First-principles data

Compound	Case	Functional	Remark	Result
amorphous SiO2 with 4.1 OH/nm²	reaction [C4H9O3P]H* + HfCp(NMe2)3 → [C4H9O3P]Hf(C5H5)(NMe2)2* + HNMe2 (HfCp(NMe2)3 = (cyclopentadienyl)tris(dimethylamido)hafnium) at a full inhibitor layer of butylphosphonic acid (bound by BuPO3H2 + OH* → PC4H10O3* + H2O; 3.4 per nm²), 1.45 nm² cell, gas at 10 Pa	transition-state theory on optB88-vdW//r2SCAN+rVV10	not checked against measurements; from a constrained structure, not a true saddle; one patch of a glass that a learned potential made; the slab has a lower form; the top may be a constrained point on the way into the layer; with estimated vibrations	activation energy for reaction out of the adsorbed state from the Arrhenius equation at 250 °C 0.44 eV; common logarithm of the forward reaction rate coefficient (per second, from the adsorbed state) at 250 °C 6.0; lg(k_rev/s⁻¹), T = 250 °C -1.9; log10 of the reactive uptake coefficient at 250 °C -4.3
NH2/NH-terminated amorphous Si3N4 (4.3 NH2/nm², 4.3 NH/nm²)	reaction [C2H3O2]* + HfCpCl3 → Cl* + [C2H3O2]Hf(C5H5)Cl2 (HfCpCl3 = trichloro(cyclopentadienyl)hafnium) at a full inhibitor layer of acetic acid (bound by AcOH + NH2* → C2H3O2* + NH3; 4.3 per nm²), 1.16 nm² cell, gas at 10 Pa	transition-state theory on r2SCAN+rVV10	not checked against measurements; from a constrained structure, not a true saddle; its edge-sharing tetrahedra may be unusually reactive; one patch of a glass that a learned potential made; the slab has a lower form; the true top may be higher; with estimated vibrations	activation energy for reaction out of the adsorbed state from the Arrhenius equation at 250 °C 1.44 eV; log₁₀ of the Arrhenius prefactor for the surface reaction starting from the adsorbed state, in s⁻¹, at 250 °C 13.1; common logarithm of the forward reaction rate coefficient (per second, from the adsorbed state) at 250 °C -0.7; log10 of the reactive uptake coefficient at 250 °C -12.0